Simulation summary

formula & system & functional & Si-Sb distance (bond to the leaving group) [Å] & magnitude of the imaginary frequency [cm-1] & Si-O distance (forming bond) [Å] & angle between the forming bond and the bond to the leaving group [degrees] \\
\hline
first transition state in the aqueous oxidation of the Si-Sb bond of SiF3-SbH2 (a cluster model of antimony-doped silicon) by peracetic acid & 3 further explicit waters, etchant at 1 mol/L, multistep oxidation; at this point: Si-O forms and H transfer & B3LYP-D4/C-PCM & 2.585 & 290 & 2.086 & 89 \\